Calculated properties

| Compound | Space group | System | Method | Remark | Result |
|---|---|---|---|---|---|
| trigonal In4Sr2Ba3 | P-3m1 | Na atom occupying a Sr lattice site (NaSr), 1 out of 8 | PBEsol | - | substitution energy 0.76 eV |
| ZrAgZnSn | Pmmm | Cd substituting for Sn, 1 in 8 | r2SCAN | - | density of states within about 0.4 eV of the Fermi level 0.377 states/eV per atom |
| hexagonal CuNi3Y2 | P63/mmc | neutral vacancy on the Y sublattice (VY), 36-site supercell, all Δμ = 0 relative to the elemental phases | PET-OMat-S (machine-learned potential) | - | formation energy 0.35 eV |
| rhombohedral Zn5Mg2STe6 | R3m | neutral vacancy on the Te sublattice (VTe) (site 1 of 6), 42-site supercell, all Δμ = 0 relative to the elemental phases | LDA | doubtful: it includes the strain energy of another functional's geometry | formation energy 2.89 eV |